DFT results

tetragonal O3SZn4 in #121 / PBEsol, with the gap widened to HSE06's / electronic permittivity with the gap widened to HSE06's: 4.6 / static permittivity with the gap widened to HSE06's: 9.9
orthorhombic CuSi4Zr2 in #63, (131) surface / r²SCAN / surface energy: 1.77 J/m²